r2SCAN gives Na2Ca2NpO6 (space group C2/m) an E(VB) − E(VB−1) in the spin channel of the valence-band maximum of 0.88 eV and a splitting between the highest spin-up and highest spin-down valence states of 0.74 eV.
r2SCAN predicts that Hf7B6CN2 (space group Cmmm) has a g(E_F) of 0.26 per eV per atom.